First-principles data

Fe3Pt8 (C2/m) | r2SCAN | net magnetization: 1.14 Bohr magnetons per atom
ScIn2SiS2 (C2/c) | PBEsol | electronic DOS in a window of about ±0.4 eV centered on the Fermi energy: 0.276 states/eV per atom
Fe2CoPd9 (P4/mmm), +4.5% shear strain between [001] and [100] | r2SCAN | computed energy gap: 0.00 eV
Cs2MnI6 (Fm-3m) | MS1 | net magnetization: 0.33 Bohr magnetons per atom
double perovskite LiLa2NbO6 | SevenNet-0 (machine-learned potential) (remark: without LO-TO splitting) | highest Γ-point phonon frequency: 670 1/cm
ordered Ta0.125Nb0.875 (Immm) | PET-MAD-S 1.6 (machine-learned potential) | mean atomic volume: 18.2 Å^3/atom
HfZr2Pt2NiAl3 (Imm2) | r2SCAN | electronic DOS in a window of about ±0.4 eV centered on the Fermi energy: 0.405 states/eV per atom
NaAg2AlF6 (Fm-3m), at 4.5 GPa | PBEsol | mean atomic volume: 11.8 Å^3/atom